Calculated properties

| crystal | space group | system | method | remark | result |
|---|---|---|---|---|---|
| AgZnInTe₃ | Cm | self-localized hole | r²SCAN+rVV10 | no self-trapped carrier was found | trapping energy 0.00 eV |
| monoclinic HfMo₂O₈ | C2/c | F atom occupying an O lattice site (F_O), site 8f at 0.09 0.11 0.58 | r²SCAN with HSE06 band edges | further charges may be stable | emission width at 300 K (hole capture at charge 0) 0.67 eV |
| HfO2 | Pca21 | Si on Hf's site next to Ta on Hf's site | PBE0 | some electrons of Si_Hf–Ta_Hf(-4) may be the host's own; the host may rearrange around Si_Hf–Ta_Hf(-4) | transition level above valence band (-2/-4) 5.84 eV |
| alpha-SnSe | Pnma | Se-site vacancy (V_Se), in the growth that favours it most | r²SCAN+rVV10 with HSE06 band edges | further charges may be stable | formation energy with Fermi level at valence band top (charge +2) 0.39 eV; formation energy with Fermi level at valence band top (charge +1) 1.13 eV; formation energy with Fermi level at valence band top (charge 0) 1.50 eV |
| (001)-oriented Si₂BP surface | I-42d | half a layer of BP termination above 2 Si, from the bulk band edges | r2SCAN meta-GGA | - | electron affinity 4.71 eV |
| anatase TiO₂ | I4₁/amd | interstitial Ar (Arᵢ), in the growth that favours it most | r²SCAN with HSE06 band edges | - | formation energy with Fermi level at valence band top (charge +1) 4.50 eV; formation energy with Fermi level at valence band top (charge 0) 5.85 eV |
| (011)-oriented K₃GaTe₃ surface | P2₁/c | Te termination above K and Ga | r²SCAN+rVV10 | - | surface energy 0.33 J/m² |
| (101)-oriented Zn₂OSe surface | I-42d | half a layer of Zn termination above Se, from the bulk band edges | HSE06 hybrid DFT | - | ionization potential 6.43 eV |